DFT results

formula	case	theory	isotropic hyperfine interaction with the oxygen-17 nucleus [MHz]	anisotropic part b of the ¹⁷O hyperfine interaction (A∥ = a_iso + 2b) [MHz]	nuclear quadrupole coupling constant of ¹⁷O [MHz]	asymmetry of the EFG tensor	atomic spin population (Voronoi partitioning) [electrons]	site-projected net spin of s character (PAW sphere) [electrons]
α-Al₂O₃	Ca-C pair (Ca_Al–C_Al), charge -1, spin 1/2, about C1 symmetry, nucleus: O with 3 Al at 1.78 to 1.85 Å, 2.48 Å from the atom with the most spin	DFT-HSE06	-15.8	-4.70	3.81	0.49	0.028	0.002